First-principles data

- AlN, complex formed by interstitial N and a B substitutional on Al, charge +2, spin 1/2, about Cs symmetry, nucleus: B with 3 N at 1.45 to 1.47 Å, part of the defect, 1.45 Å from the atom with the most spin: HSE06 hybrid DFT (remark: in a test radical the isotropic part was over 25% off the all-electron value) boron-11 hyperfine tensor eigenvalue closest to zero -16.5 MHz, intermediate-magnitude principal value of A(¹¹B) -22.6 MHz, largest-magnitude principal value of the ¹¹B hyperfine tensor -24.8 MHz, core spin-polarisation contribution to the ¹¹B Fermi contact term 2.01 MHz
- BN in F-43m, no. 216, Fe substitutional on B, charge 0, spin 5/2, about Td symmetry, nucleus: B with 4 N at 1.56 Å, 3.61 Å from the atom with the most spin, mean of 6 alike: HSE06 hybrid DFT (remark: in a test radical the isotropic part was over 25% off the all-electron value) boron-11 hyperfine tensor eigenvalue closest to zero -0.54 MHz, intermediate-magnitude principal value of A(¹¹B) -0.58 MHz, largest-magnitude principal value of the ¹¹B hyperfine tensor 1.03 MHz, core spin-polarisation contribution to the ¹¹B Fermi contact term 0.00 MHz
- 4H-SiC in P63mc, Al on Si's site next to B on C's site, 4H polytype, charge +1, spin 1/2, on the hexagonal site of Si and the quasi-cubic site of C, about Cs symmetry, nucleus: B with 3 Si at 1.93 to 1.96 Å and 1 Al at 2.38 Å, part of the defect and with the most spin: HSE06 hybrid DFT (remark: this charge is never the stable one; probably depends on the cell's size; in a test radical the isotropic part was over 25% off the all-electron value) boron-11 hyperfine tensor eigenvalue closest to zero -7.02 MHz, intermediate-magnitude principal value of A(¹¹B) -11.9 MHz, largest-magnitude principal value of the ¹¹B hyperfine tensor 31.9 MHz, core spin-polarisation contribution to the ¹¹B Fermi contact term -18.6 MHz
- Si2N2O in Cmc21, no. 36, complex formed by O on the N site and a B substitutional on Si, charge +1, spin 1/2, about C1 symmetry, nucleus: B with 1 O at 1.35 Å and 2 N at 1.44 to 1.55 Å, part of the defect, 1.55 Å from the atom with the most spin: HSE06 hybrid DFT (remark: in a test radical the isotropic part was over 25% off the all-electron value) boron-11 hyperfine tensor eigenvalue closest to zero -16.7 MHz, intermediate-magnitude principal value of A(¹¹B) -23.5 MHz, largest-magnitude principal value of the ¹¹B hyperfine tensor -26.7 MHz, core spin-polarisation contribution to the ¹¹B Fermi contact term 1.95 MHz